CaNb6O16 (calcium niobium oxide) in Amm2 was studied in r2SCANh, where its electronic dielectric constant equals 5.28, its wavenumber of the lowest optical phonon at the Γ point equals -175 cm⁻¹ and its maximum phonon frequency ω_max at Γ (with NAC) equals 969 cm⁻¹.

Ca2Pd6P3 (calcium palladium phosphide) in P-62m was studied in DFT (r2SCAN), where its formation enthalpy equals -0.9 eV per atom.

Si2BAs in I-42d was studied in r2SCAN+rVV10, where its bulk modulus B0 equals 115 GPa.

Within DFT (r2SCAN), the (112) intermetallic CaCuGa4 surface in Cmcm is found to have a work function φ of 4.0 eV.

Within r2SCAN+U, GaVF6 (gallium vanadium fluoride) in R-3 (remark: the magnetic order is undecided) is found to have a net magnetization of 0.2 μB/atom.

Within DFT (r2SCAN), intermetallic CaAu4Cd2 in I4/mmm is found to have a bulk modulus B0 of 95 GPa.

Within r2SCAN+U, La2NiO4 (lanthanum nickel oxide) in Cmce is found to have a wavenumber of the lowest optical phonon at the Γ point of 65 cm⁻¹.

Within r2SCAN+rVV10, huntite-type YAl3B4O12 is found to have a density of 3.76 g/cc, a ΔE vs. competing phases of -16 meV atom⁻¹ and a cohesive energy Ec of 6.88 eV per atom. In the lab, it shows a density of 3.72 g/cm³ (huntite type, single crystal).

Within r2SCAN+U, BaMnF4 in Cmc21 is found to have a net magnetization of 0.0 μB/atom.

Tl3GaF6 (thallium gallium fluoride) in Fm-3m was studied in r2SCAN+rVV10, where its volume per atom equals 18 A^3/atom.

Within DFT (r2SCAN), AgZn2AlS4 (silver zinc aluminum sulfide) in I-4 is found to have a shear modulus of 28 GPa and a Young's modulus of 75 GPa.

CuPN2 in I-42d was studied in r2SCAN+rVV10, where its aa component of the lattice thermal conductivity tensor at room temperature (BTE with r2SCAN force constants) equals 15.36 W/m·K, its κ_lat,b (300 K, BTE, r2SCAN) equals 15.36 W/m·K, its c-axis phonon thermal conductivity κph at room temperature (Boltzmann transport equation, r²SCAN meta-GGA) equals 19.32 W/m·K, its Λ50 at room temperature (phonon BTE, r2SCAN) equals 342.5 nm, its Tr(κL)/3 of the isotopically pure material at room temperature (BTE, r2SCAN functional) equals 16.74 W/m·K and its 4ph scattering rate Γ_4ph normalised by the total rate for heat-carrying modes at room temperature (BTE with r2SCAN force constants) equals 17.0 %.

Within r2SCAN+rVV10, Ge2AsTe4 in C2/m is found to have a signed spin polarisation of the current (majority +, minority −) of 0.00 %, a square root of the Fermi-surface average of v_F² of 6.17 10⁵ m/s, a minimum plasma energy ħω_p over all directions of 2.94 eV, a bulk resistivity times mean free path, ρ0λ of 28.3 10⁻¹⁶ Ω m², a ρλ figure of merit along the optimum axis of 23.6 10⁻¹⁶ Ω m² and a ρλ along the worst axis of 34.7 10⁻¹⁶ Ω m².

Within DFT (r2SCAN), the (001) surface of V3B4 in Immm is found to have a work function φ of 3.9 eV.

Within DFT (r2SCAN), the (105) surface of SrCaZn in P4/nmm is found to have a work function φ of 2.8 eV.

Within r2SCAN+rVV10, from the Fermi surface, CsPt2Bi2 in C2/m is found to have an average plasma frequency of 3.59 eV.

Nb3C in Pmmn was studied in r2SCAN, from the optical spectrum, where its free-carrier plasma frequency ωp equals 3.85 eV.

AlSiS in R-3m (temperature: 900, bands: hse06, carriers: electrons, doping: 19) was studied in AMSET without the carriers' screening of phonons (r2SCAN's bands fitted to HSE06's, with spin-orbit coupling), where its thermoelectric power from AMSET for 10¹⁹ electrons/cm³ at 900 K equals -477 uV/K, its AMSET-calculated power factor (PF) at 900 K, maximised over electron concentration equals 23.0 μW/(cm K²), its maximum n-type power factor along the best axis at 900 K (AMSET) equals 26.8 μW/(cm K²), its ratio of the maximum n-type power factor along the best axis to the worst-axis power factor at the same carrier concentration (AMSET, 900 K) equals 1.8 and its maximum figure of merit zT under electron doping at 900 K using an assumed lattice thermal conductivity equals 1.21.

Within r2SCAN+rVV10, MgZr6O12 in R-3 is found to have a largest atomic magnetic moment of 0.12 μ_B, a Js of 0.10 T, a spin polarization ratio at the Fermi energy (absolute value) of 55 % and an energy change from FM to the most stable non-FM ordering of 7 meV per magnetic atom.

Cs2Ti5O11 (cesium titanium oxide) in C2/m was studied in r2SCANh, where its electronic dielectric constant equals 3.87, its wavenumber of the lowest optical phonon at the Γ point equals 26 cm⁻¹ and its maximum phonon frequency ω_max at Γ (with NAC) equals 993 cm⁻¹.

Within optB86b-vdW, monoclinic N2O4 is found to have a density of 1.94 g/cc and a ΔE vs. competing phases of -91 meV atom⁻¹. As measured, N2O4 (solid, Im-3) has a density of 1.979 g/cm³ (78 K).

Within DFT (r2SCAN), the (001) S4N2 surface in P4_2nm is found to have a surface energy σ of 0.1 J m⁻².

Sr9Pb3O2 (strontium lead oxide) in P-3m1 was studied in DFT (r2SCAN), where its formation enthalpy equals -1.3 eV per atom.

Within DFT (r2SCAN), intermetallic Sc2MgIr3 in P-3m1 is found to have a formation enthalpy of -0.9 eV per atom.